Computed values

Crystal & Symmetry & Case & Method & Remark & Result \\
\hline
diamond-cubic Ge & Fd-3m, #227 & rhodium on a lattice site (Rh$_\text{Ge}$), charge state -1 & r2SCAN meta-GGA & rough, as its electronic state depends on the k-points & on-site force constant of Rh along the softest direction 13.2 eV/Å²; on-site IFC of Rh (intermediate axis) 13.4 eV/Å²; maximum principal value of the onsite force-constant tensor Φ$_{ii}$ of the rhodium atom 19.1 eV/Å² \\
β-SiC & - & rhodium replacing silicon (Rh$_\text{Si}$), charge state +1 & HSE06 hybrid DFT & from a small supercell, whose images affect the defect strongly & isotropic on-site force constant of Rh 21.0 eV/Å² \\
diamond cubic Si & Fd-3m & Rh on Si's site, charge +1 & r2SCAN meta-GGA & - & isotropic on-site force constant of Rh 14.3 eV/Å² \\
C & Fd-3m, #227 & rhodium on a lattice site (Rh$_\text{C}$), charge state +1 & r2SCAN meta-GGA & - & isotropic on-site force constant of Rh 45.2 eV/Å² \\